Simulation summary

Formula  Symmetry  System  Theory  Remark  Highest spin moment of any atom [Bohr magnetons]
inverse Heusler Mn2CoAl  F-43m  +2.4% biaxial strain in the (001) plane, other dimensions held  PBE0  doubtful  3.815
hexagonal Cu$_3$V$_2$Sb$_4$  P6$_3$/mmc  -  DFT-PBE  -  0.000
rhombohedral ScBi$_2$FeO$_6$  R3  (0001)-plane biaxial strain: +2.25%, cell clamped out of plane  PBEsol+U  not the ground state  4.237
hexagonal V$_2$STe$_2$  P$\bar{6}$m2  opposite spins on successive (11$\bar{2}$0) layers  DFT-HSE06  -  1.894